Calculated properties

## hydrogen-covered AlN(0001), reaction GaH(g) + H* → GaH2* (insertion in a surface bond) at a surface Al atom, three out of four top-layer atoms carry H, 1.00 nm² simulation cell
r2SCAN+rVV10 results
R(Ga-Al) in the transition-state geometry, new bond: 2.68 Å
R(Ga-H) in the transition-state geometry, new bond: 1.56 Å
R(Al-H) in the transition-state geometry, bond broken: 3.06 Å
lower bound on the imaginary frequency of the transition state: 322 cm⁻¹